Calculations on a surface Ru atom (bonded to H, 6 Al and 4 Ru, and to C of the adsorbate; 0.2 Å above the adsorbate-free surface's top heavy atom; one of 2 alike) beside reacted CoCp2 (split into C10H8Co (on Ru) and 2 × H (on Ru)) on bare RuAl(110) (coverage 1.00 per nm²) with r2SCAN ΔSCF on r2SCAN+rVV10 geometries (remark: its lab check passed, but had no case like this; other products may be lower) yield a core-level Ru 3d5/2 binding-energy shift (relative to the substrate's own line) of 0.45 eV, an initial-state part of the Ru 3d5/2 shift (relative to the substrate's own line) of 0.47 eV and a final-state (screening) part of the Ru 3d5/2 shift (relative to the substrate's own line) of -0.02 eV.